Calculated properties

When cubic AuCuGaAl (space group No. 216) is calculated with HSE06 (remark: without LO-TO splitting), the ω_max(Γ) is 196 cm^-1.